{"compound": "RbLaS2(10-14) [R-3m]/PtS2(0001) [P-3m1] interface", "method": "r2SCAN+rVV10 with HSE06 band edges", "VBO (film − the substrate) [eV]": -0.11, "CBO (film − the substrate) [eV]": 2.12}
{"compound": "KTaO3/AgTa0.75Nb0.25O3 heterostructure, coherently strained to (001)-oriented AgTa0.75Nb0.25O3", "method": "a dielectric-dependent hybrid with spin–orbit coupling", "remark": "this method failed a lab check: barrier for electrons", "CBO (second layer − the first layer) [eV]": -0.176}
{"compound": "InP(100) with a Hf3Si2 overlayer", "method": "DFT (r2SCAN)", "areal energy density of the interface [J/m²]": 0.10}
{"compound": "Zr(10-10) [P6_3/mmc] contact on Si2N2O(110) [Cmc2_1]", "method": "r2SCAN+rVV10 with HSE06 band edges", "remark": "this method failed a lab check: a barrier's change between two metals on one substrate", "n-type Schottky barrier height [eV]": 3.22, "p-type Schottky barrier height [eV]": 3.43}
{"compound": "film of KLaO2(10-14) [R-3m] on SrAl4O7(110) [C2/c]", "method": "r2SCAN+rVV10", "work of separation (WoS) [J/m²]": 1.76, "minimum atom–atom distance between film and substrate [Å]": 1.75, "interfacial dipole shift [eV]": -1.27}
{"compound": "P63mc BeO(10-10) on Fm-3m Ir(100)", "method": "r2SCAN+rVV10", "remark": "an idealized interface; this method failed its lab check", "clamped-ion inverse interface capacitance [m²/F]": -0.8, "ΔEOT in the optical (ion-clamped) limit [Å]": -0.3}
{"compound": "H_i at the TiC(111)/4H-SiC(000-1) interface", "system": "areal density 3.05 × 10¹⁴ cm⁻²", "method": "hybrid DFT (HSE06)", "remark": "the reference site may not be converged; a lone dopant may differ; an idealized interface; the same calculation in r2SCAN failed its lab check on Si and Ge", "interface segregation energy relative to bulk 4H-SiC [eV]": -1.96, "interfacial segregation energy relative to bulk TiC [eV]": 0.19, "impurity energy difference between bulk TiC and bulk 4H-SiC, E(TiC) − E(4H-SiC) [eV]": -2.15}
{"compound": "α-Ga2O3(0001) with a ZrRu overlayer", "method": "r2SCAN with HSE06 band edges", "remark": "this method failed its lab check", "n-type Schottky barrier height [eV]": 0.04, "p-type Schottky barrier height [eV]": 4.58}
{"compound": "In4Se3(010) [Pnnm]/AlGaAs2(001) [P-4m2] [zincblende (100)] interface", "method": "r2SCAN+rVV10 with HSE06 band edges", "VBO (film − the substrate) [eV]": 0.02, "CBO (film − the substrate) [eV]": -1.11}
{"compound": "film of Th3N4(0001) [R-3m] on Al4C3(0001) [R-3m]", "method": "r2SCAN+rVV10", "work of separation (WoS) [J/m²]": 0.86, "minimum atom–atom distance between film and substrate [Å]": 2.03, "interfacial dipole shift [eV]": -0.04}
{"compound": "TiS2(0001) [P-3m1]/InSe(0001) [P-6m2] interface", "method": "r2SCAN+rVV10 with HSE06 band edges", "VBO (film − the substrate) [eV]": -0.27, "CBO (film − the substrate) [eV]": -0.76}
{"compound": "amorphous Tb0.7Hf0.3O1N0.43 on 4H-SiC", "method": "DFT (r2SCAN)", "remark": "a learned potential made the glass", "dielectric film density [g cm⁻³]": 8.293, "optical dielectric constant of the insulator": 4.707}
{"compound": "Ge(110) [Fd-3m]/CuInSe2(110) [I-42d] interface", "expt.": "the interface of Ge with CuInSe2: valence band offset = 0.48 eV (in size, amorphous Ge on fractured CuInSe2, staggered gaps, photoemission)", "method": "hybrid DFT (HSE06)", "VBO (film − the substrate) [eV]": 0.72}
{"compound": "film of BiOBr(001) [P4/nmm] on SrS2(001) [I4/mcm]", "method": "r2SCAN+rVV10", "work of separation (WoS) [J/m²]": 0.23, "minimum atom–atom distance between film and substrate [Å]": 3.39, "interfacial dipole shift [eV]": -0.11}
{"compound": "BAs(001) with a Cr3Si overlayer", "method": "r2SCAN with HSE06 band edges", "remark": "this method failed a lab check: a barrier's change between two contacts on one III–V crystal; this method failed a lab check: a barrier's change between two nitrides or other such compounds on Si or Ge", "n-type Schottky barrier height [eV]": 1.19, "p-type Schottky barrier height [eV]": 0.57}
{"compound": "CdS(11-20) [P6_3mc]/GeO2(10-11) [P3_121] interface", "method": "r2SCAN+rVV10 with HSE06 band edges", "VBO (film − the substrate) [eV]": 2.40, "CBO (film − the substrate) [eV]": -0.84}
{"compound": "GaSb(100) with a GdSi overlayer", "method": "r2SCAN with HSE06 band edges", "remark": "this method failed a lab check: a barrier's change between two contacts on one III–V crystal; this method failed a lab check: a barrier's change between two nitrides or other such compounds on Si or Ge; 4f levels left out", "n-type Schottky barrier height [eV]": 0.24, "p-type Schottky barrier height [eV]": 0.30}
{"compound": "film of Zr5Si3(10-10) [P6_3/mcm] on YNiSb(110) [F-43m]", "method": "r2SCAN+rVV10", "remark": "this method failed a lab check: work of separation", "work of separation (WoS) [J/m²]": 2.76}
{"compound": "HfZrO4(001) [P2_1] [ferroelectric hafnia (100)]/Ge2Sb2Te5(0001) [P-3m1] interface", "method": "r2SCAN+rVV10 with HSE06 band edges", "VBO (film − the substrate) [eV]": -4.01, "CBO (film − the substrate) [eV]": 1.38}
{"compound": "film of Zr3GeO8(001) [I-42m] on TaC(100) [Fm-3m]", "method": "r2SCAN+rVV10", "remark": "an idealized interface; this method failed its lab check", "relaxed-ion interfacial 1/C [m²/F]": -0.5, "relaxed-ion EOT penalty [Å]": -0.2}
{"compound": "Si(110) with an IrTe2 overlayer", "method": "DFT (r2SCAN)", "areal energy density of the interface [J/m²]": 0.21}
{"compound": "film of ScPtSb(110) [F-43m] on HfPdSn(110) [F-43m]", "method": "r2SCAN+rVV10", "work of separation (WoS) [J/m²]": 3.71, "minimum atom–atom distance between film and substrate [Å]": 2.69, "interfacial dipole shift [eV]": -0.21}
{"compound": "Nb(110) on SrO-ended SrTiO3(001) (cubic perovskite structure)", "method": "r2SCAN+rVV10", "remark": "this method failed a lab check: a work of adhesion's change between two substrates", "interfacial cleavage energy [J/m²]": 1.25, "W_ad (capped at 2γ_metal) [J/m²]": 1.25, "wetting angle [°]": 120}
{"compound": "Cmcm NiB(111) on Pbcn W2C(111)", "method": "r2SCAN+rVV10", "work of separation (WoS) [J/m²]": 4.11, "minimum atom–atom distance between film and substrate [Å]": 1.86, "interfacial contact potential [eV]": 0.92}
{"compound": "film of ZrO2(100) [P4_2/nmc] (distorted by relaxation) on Au(110) [Fm-3m]", "method": "r2SCAN+rVV10", "remark": "this method missed its lab check", "clamped-ion relative permittivity of the film in the thickness direction": 5.27}
{"compound": "film of V2O5(001) [P2_1/m] on Ba2PbO4(112) [I4/mmm]", "method": "r2SCAN+rVV10", "work of separation (WoS) [J/m²]": 0.51, "minimum atom–atom distance between film and substrate [Å]": 2.55, "interfacial dipole shift [eV]": 1.91}
{"compound": "Al0.5Ga0.5As0.75P0.25/InGaP (In fraction 0.5) heterostructure, coherently strained to (001)-oriented GaAs", "method": "HSE06 with spin–orbit coupling", "CBO (second layer − the first layer) [eV]": -0.083, "VBO (first layer − the second layer) [eV]": 0.124, "computed energy gap of the first layer [eV]": 1.899, "computed energy gap of the second layer [eV]": 1.940}
{"compound": "P63/mmc AuSn(10-11) on R-3m Y2C(0001)", "method": "r2SCAN+rVV10", "work of separation (WoS) [J/m²]": 2.72, "minimum atom–atom distance between film and substrate [Å]": 2.84, "interfacial contact potential [eV]": 0.61}
{"compound": "Au(001) in contact with Nb2O5(111)", "method": "r2SCAN+rVV10", "vertical distance across the interface [Å]": 2.06}
{"compound": "SrS(100) [Fm-3m]/Ag3AsS3(11-20) [R3c] interface", "method": "r2SCAN+rVV10 with HSE06 band edges", "VBO (film − the substrate) [eV]": -1.33, "CBO (film − the substrate) [eV]": 0.31}
{"compound": "vertical MoO3/Bi2Te3 heterostructure of monolayers", "method": "r2SCAN+rVV10", "remark": "unreliable, as it has next to no gap", "interfacial binding energy (E_b) [meV/Å²]": 11.38}
{"compound": "film of HfB12(110) [Fm-3m] on RuSb2(110) [Pnnm]", "method": "r2SCAN+rVV10", "minimum atom–atom distance between film and substrate [Å]": 2.20, "interfacial dipole shift [eV]": 0.63}